crystal  system  method  remark  specific resistance (resistance × area) [fΩ m²]  average electron reflection coefficient [%]  area-normalized Landauer conductance [×10¹⁵ S/m²]
7.9 B atoms per nm² between two CsCl-type RuAl(110) crystals  sequence from the lowest layer up, close-packed atomic rows parallel to each other  r²SCAN + Landauer transport  this method missed its lab check on sharp joins of pure metals; an idealized interface; it has moments that may be an artifact  1.28  63.4  0.4966
Σ19 (116)[1-10] symmetric tilt grain boundary in CsCl-type RhAl  -  PBEsol + Landauer transport  the same calculation in r2SCAN missed its lab check on pure metals' clean boundaries  2.26  51.5  0.2280